Calculated properties

Pt3NiAl4 (R3), +2.4% biaxial strain in the (0001) plane, other dimensions held by MACE-MPA-0 (machine-learned potential) → E(ε) − E(0) 19.48 meV atom⁻¹, direction-averaged in-plane stress σ<sub>ip</sub> (positive for tension) 8.525 GPa
Ruddlesden-Popper Ba<sub>2</sub>ZrS<sub>4</sub>, ε<sub>biax</sub> = +1% in the (001) plane, all other strains zero by LDA → E(ε) − E(0) 2.788 meV atom⁻¹, direction-averaged in-plane stress σ<sub>ip</sub> (positive for tension) 1.628 GPa
Bi<sub>3</sub>SbTe<sub>6</sub> (#8), biaxially strained by +1% in the (100) plane by GFN1-xTB (tight binding) → E(ε) − E(0) 1.127 meV atom⁻¹, direction-averaged in-plane stress σ<sub>ip</sub> (positive for tension) 0.591 GPa
Pt<sub>2</sub>Ni<sub>3</sub>Cu<sub>5</sub> (#12), uniaxial strain ∥ [100]: +3% by PET-OMat-S (machine-learned potential) → E(ε) − E(0) 6.968 meV atom⁻¹, tension-positive uniaxial stress 5.938 GPa
MgZnO<sub>2</sub> (#123), uniaxial strain ∥ [110]: -0.8% by rigid-ion Morse (force field) → E(ε) − E(0) 0.481 meV atom⁻¹, tension-positive uniaxial stress -2.089 GPa
ZrNb<sub>3</sub>C<sub>4</sub> (#166), biaxially strained by -3% in the (0001) plane by PET-OMAD-S (machine-learned potential) → E(ε) − E(0) 28.69 meV atom⁻¹, direction-averaged in-plane stress σ<sub>ip</sub> (positive for tension) -14.21 GPa
Ba<sub>3</sub>HfTi<sub>2</sub>O<sub>9</sub> (#25), biaxially strained by -1.2% in the (100) plane by PET-OMat-S (machine-learned potential) → E(ε) − E(0) 3.323 meV atom⁻¹, direction-averaged in-plane stress σ<sub>ip</sub> (positive for tension) -3.244 GPa
V<sub>2</sub>MoReS<sub>8</sub>, freestanding sheet, uniaxial strain of +1.5% in the sheet plane, transverse to the shortest primitive vector by CHGNet 0.3.0 (machine-learned potential) → E(ε) − E(0) 1.284 meV atom⁻¹, uniaxial stress (tension positive) 0.745 N/m
SiO<sub>2</sub> (silicon dioxide) (#5), biaxially strained by +2% in the (001) plane by PET-OMAD-S (machine-learned potential) → E(ε) − E(0) 4.798 meV atom⁻¹, direction-averaged in-plane stress σ<sub>ip</sub> (positive for tension) 2.259 GPa
Si<sub>5</sub>C<sub>3</sub> (#8), biaxially strained by -0.8% in the (001) plane by Tersoff (force field) → E(ε) − E(0) 1.504 meV atom⁻¹, direction-averaged in-plane stress σ<sub>ip</sub> (positive for tension) -2.360 GPa
In<sub>8</sub>Te<sub>3</sub>Se<sub>3</sub>S<sub>2</sub> (#6), biaxially strained by -1% in the (001) plane by r2SCAN+D3(BJ) → E(ε) − E(0) 1.618 meV atom⁻¹, direction-averaged in-plane stress σ<sub>ip</sub> (positive for tension) -0.820 GPa
InS (indium monosulfide) (#140), uniaxial strain ∥ [110]: +2.25% by PBEsol → E(ε) − E(0) 1.185 meV atom⁻¹, tension-positive uniaxial stress 0.723 GPa
VGeSi (F222), +2.4% biaxial strain in the (010) plane, other dimensions held by PET-OMat-S (machine-learned potential) → E(ε) − E(0) 19.92 meV atom⁻¹, direction-averaged in-plane stress σ<sub>ip</sub> (positive for tension) 9.057 GPa
WGeSi (#63), biaxially strained by +1% in the (010) plane by r²SCAN → E(ε) − E(0) 4.059 meV atom⁻¹, direction-averaged in-plane stress σ<sub>ip</sub> (positive for tension) 4.646 GPa
In<sub>4</sub>GaAlP<sub>6</sub> (#8), uniaxial strain ∥ [100]: -3% by PET-MAD-S 1.6 (machine-learned potential) → E(ε) − E(0) 4.522 meV atom⁻¹, tension-positive uniaxial stress -1.954 GPa
FeZn<sub>13</sub> (#12), biaxially strained by -1% in the (001) plane by MACE-MPA-0 (machine-learned potential) → E(ε) − E(0) 1.099 meV atom⁻¹, direction-averaged in-plane stress σ<sub>ip</sub> (positive for tension) -1.233 GPa